Simulation summary

Q: What does r²SCAN+rVV10 give for the reaction Hthd → C11H19O2* + H* (by C-H scission, with the H going to the surface's N; Hthd = 2,2,6,6-tetramethyl-3,5-heptanedione (enol)) on bare TiN(100) (1.78 nm² cell)?
A: The Bader charge of the reacting Ti atom at the transition state is 1.89 e, the Bader charge of the reacting N atom at the transition state is -1.73 e, the Bader charge of the reacting C atom at the transition state is -0.38 e and the Bader charge of the reacting H atom at the transition state is 0.37 e.

Q: What does r²SCAN+rVV10 give for the etch step SF6(g) → F (on 1 Ti) + SF5 (on 1 O) (SF6 breaking its S-F bond) on bare TiO₂ anatase (101) (1.16 nm² slab cell)?
A: The Bader charge of the reacting Ti atom at the transition state is 2.38 e, the Bader charge of the reacting O atom at the transition state is -1.04 e, the Bader charge of the reacting S atom at the transition state is 3.91 e and the Bader charge of the reacting F atom at the transition state is -0.65 e.